First-principles data

Nb4VRh5 (P4/mmm), biaxial ε∥ = -0.75%, (001) plane; r²SCAN; cell length a 2.810 Å; unit-cell edge length c 19.10 Å; crystallographic density Dx 10.32 g/cc; mean nearest-neighbour (NN) spacing 2.726 Å; shortest V–X distance (X in the first shell) 2.596 Å; distance from vanadium to the furthest atom in its first coordination sphere 2.810 Å